DFT results

Calculations on the reaction Si-H* + SiH2(NHtBu)2 → Si-NHtBu* + SiH3(NHtBu) (ligand's swap with surface hydrogen) on 2×1-reconstructed Si(100) surface with each dimer atom capped by a single hydrogen atom (1.18 nm² cell) with r²SCAN+rVV10 (remark: not checked against measurements) yield an activation energy from the adsorbed state of 1.45 eV, an energy of the transition state with respect to the infinitely separated reactants of 0.88 eV, a ΔE‡_rev (adsorbed products → TS) of 1.22 eV and an effective barrier with desorption included (largest climb from any state to a later one along the reaction path) of 1.45 eV.

With RPBE//r²SCAN+rVV10, we obtain for the reaction O-H* + O-SiHMe2* → (O)2SiMe2* + H2 (later ligand exchange; following O-H* + SiH2Me2 → O-SiHMe2* + H2; the grafted Si is bonded to one O of the surface) on amorphous SiO<sub>2</sub> with 4.1 OH/nm² (1.45 nm² cell) (remark: r2SCAN+rVV10 missed its lab check on barriers; one patch of a glass that a learned potential made) an energy barrier of 1.78 eV and a ΔE‡_rev (adsorbed products) of 2.31 eV.

With RPBE//r²SCAN+rVV10, we obtain for the etch step (*Ge)2(*SiH)Ge• + CCl4(g) → (*Ge)2(*SiH)GeCl + CCl3(g) (the dangling bond taking Cl from CCl4) on Si0.5Ge0.5(100)-(2×1), with one H on each dimer atom (1.22 nm² cell) (remark: r2SCAN+rVV10 missed its lab check on barriers; one random arrangement of the alloy; semilocal DFT tends to lower or remove radicals' barriers) an activation energy from the adsorbed state of 0.06 eV, an E<sub>TS</sub> (relative to separated reactants) of 0.15 eV, a ΔE‡_rev (adsorbed products → TS) of 0.83 eV and an effective barrier (largest energy rise from an earlier to a later state along the pathway, including desorption) of 0.15 eV.

With HSE06-D3(BJ)//r²SCAN+rVV10, we obtain for the etch step (*Ge)2GeF2 + F(g) → (*Ge)GeF3 + *Ge• (F• breaking the Ge-Ge back bond; once the site has reacted with 1 F2) on Ge(100) 2×1 with both atoms of every dimer bearing one F (1.28 nm² cell) (remark: this method missed its lab check on barriers; a barrierless path may exist; any barrier to the etchant's arrival is left out; its electronic state is in doubt; no saddle was found; semilocal DFT tends to lower or remove radicals' barriers) a transition-state energy relative to the initial state of the path of -0.13 eV and an effective barrier, defined as the largest rise from any state to a later state of 0.00 eV.

Calculations on the reaction AsH3(g) → AsH2* + H* (dissociative adsorption; AsH2 goes to the In atom and H to the As atom) at two bonded surface atoms (bare In and bare As) on adsorbate-free InAs(110) (1.57 nm² cell) with rev-vdW-DF2//r²SCAN+rVV10 (remark: r2SCAN+rVV10 missed its lab check on barriers) yield an activation energy from the adsorbed state of 1.15 eV, a TS energy vs. separated reactants of 0.70 eV and a reverse barrier height E<sub>b</sub>,rev of 1.26 eV.

With rev-vdW-DF2//r²SCAN+rVV10, we obtain for the etch step (*N)Si(OH)3 + H2O(g) + H2O(g) → *NH + H2O(g) + Si(OH)4(g) (H2O breaking the last Si-N back bond, with a second H2O as the proton's relay; once the site has reacted with 2 H2O) on amorphous Si3N4 with 4.3 NH2 and 4.3 NH per nm² (at the Si that starts bonded to O at 1.62, O at 1.64, O at 1.64 and N at 1.75 Å, whose 1.75 Å bond breaks, 1.16 nm² cell) (remark: r2SCAN+rVV10 missed its lab check on barriers; a higher saddle may lie on the way; a lower path may exist; its edge-sharing tetrahedra may be unusually reactive; one patch of a glass that a learned potential made; one site of one small amorphous model; the surface is metastable, as it has a lower form) an activation energy from the adsorbed state of 2.18 eV, an E<sub>TS</sub> (relative to separated reactants) of 0.96 eV and a ΔE‡_rev (adsorbed products → TS) of 2.54 eV.